| Compound | Functional | Nearest-neighbor O distance at the lowest-energy site [angstrom] | Adsorption height at the most stable site, measured from the clean surface's topmost atom [angstrom] | Bader charge at the preferred adsorption site [e] | Absolute Hirshfeld spin moment of the adatom at its most stable site [μ_B] |
|---|---|---|---|---|---|
| single In adatom on clean MgO(100) | r²SCAN+rVV10 | 2.39 | 2.48 | -0.04 | 0.65 |